Simulation summary

* ZnSiSb2 (space group I-42d), Se substituting for Sb, 1 in 32: DFT-HSE06 (remark: doubtful) energy of substitution 0.37 eV
* orthorhombic platinum monosilicide, substitutional niobium on the silicon site, 1 in every 16 substituted: rev-vdW-DF2 (remark: doubtful: it includes the strain energy of another functional's geometry) energy of substitution 1.51 eV
* Cs2KRhF6 (space group Fm-3m), Rb substituting for K, 1 in 4: r2SCAN+D3(BJ)-ATM energy of substitution 0.33 eV
* YRh4Si2 (space group P42/mnm), In substituting for Si, 1 in 8: DFT-HSE06 energy of substitution 2.40 eV
* La6PtSe5 (space group C2/m), Sr substituting for La (site 1 of 2), 1 in 18: DFT-r2SCAN energy of substitution 0.26 eV
* anti-NiAs-type niobium(III) nitride, substitutional gallium on the niobium site, 1 in every 24 substituted: DFT-PBEsol energy of substitution 3.81 eV
* Ti3Co2 (space group #123), substitutional iridium on the cobalt site (13-fold site), 1 in every 16 substituted: DFT-r2SCAN (remark: doubtful) energy of substitution -1.42 eV
* kesterite Cu2ZnSnSe4 (space group I-4), Zr substituting for Sn, 1 in 5: SevenNet-0 (machine-learned potential) energy of substitution -1.71 eV
* InGaAl2N4 (space group #121), substitutional tin on the aluminum site, 1 in every 8 substituted: SOGGA (remark: doubtful: it includes the strain energy of another functional's geometry) energy of substitution 3.94 eV
* YNb2Pd9 (space group #123), substitutional tungsten on the niobium site, 1 in every 8 substituted: DFT-r2SCAN energy of substitution 2.20 eV
* La2CrO6 (space group C2/c), S substituting for O (site 3 of 3), 1 in 24: DFT-PBEsol energy of substitution 3.48 eV
* hexagonal gallium monotelluride (space group #194), substitutional cadmium on the tellurium site, 1 in every 16 substituted: vdW-DF3-opt1 energy of substitution 2.03 eV
* Pb4SnS4Se (space group #5), substitutional antimony on the tin site, 1 in every 5 substituted: optB88-vdW (remark: doubtful: the cells may differ in a second way, such as a distortion that only some of them made, so their differences needn't come from the stated change) energy of substitution 1.10 eV
* Sc3HfC2S2 (space group #156), substitutional tellurium on the sulfur site (next to 3 Hf and 3 Sc), 1 in every 8 substituted: PET-MAD-S 1.6 (machine-learned potential) energy of substitution 2.70 eV
* FrCrN2 (space group #227), substitutional molybdenum on the chromium site, 1 in every 8 substituted: DFT-PBEsol energy of substitution 0.05 eV
* Mg7In2Ga2 (space group C2/m), Pb substituting for In, 1 in 6: DFT (LDA) (remark: doubtful: it includes the strain energy of another functional's geometry) energy of substitution 0.14 eV